DFT results

Formula; Symmetry; System; Theory; Remark; Result
bare RuAl(110); -; Si atom (bonded to H and 3 N) of intact adsorbed SiH(NMe2)3, coverage 1.00 per nm²; r2SCAN ΔSCF on r2SCAN+rVV10 geometries; "not checked against measurements; at best metastable, as a reacted form is lower"; initial-state part of the Si 2p3/2 shift (relative to Si bonded to H and 3 N in gaseous SiH(NMe2)3, after adding the adsorbate-free surface's work function) 2.48 eV
Hg; Im-3m; r2SCAN structure; HSE06; the lattice has imaginary phonons at 295 K in one or more functionals; "ballistic conductance per area (across the (001) plane) 0.348 ×10¹⁵ S/m²; ballistic conductance per area (across the (110) plane) 0.374 ×10¹⁵ S/m²; ballistic conductance per area (across the (111) plane) 0.378 ×10¹⁵ S/m²"
Au2 Ga1; Cmc2₁; r2SCAN-optimized geometry with lattice parameters a < c < b; r2SCAN + Boltzmann transport with a constant mean free path; "this method missed its lab check; the bands' parts of the mean Hall coefficient nearly cancel, so unequal scattering could change even its sign"; "ordinary weak-field Hall coefficient at 295 K (negative if electron-like) (field along a) -2.58 ×10⁻¹⁰ m³/C; ordinary weak-field Hall coefficient at 295 K (negative if electron-like) (field along b) 5.19 ×10⁻¹⁰ m³/C; ordinary weak-field Hall coefficient at 295 K (negative if electron-like) (field along c) 8.36 ×10⁻¹⁰ m³/C; ordinary weak-field Hall coefficient at 295 K (negative if electron-like) (averaged over directions) 3.66 ×10⁻¹⁰ m³/C"
c-boron nitride; -; point defect Asᵢ; r2SCAN; the guest may have taken a host atom's site; "distance from the As atom to its nearest neighbour, N (charge +3) 1.77 Å; distance from the As atom to its nearest neighbour, N (charge +1) 1.78 Å; distance from the As atom to its nearest neighbour, B (charge 0) 1.83 Å; distance from the As atom to its nearest neighbour, B (charge -1) 1.83 Å"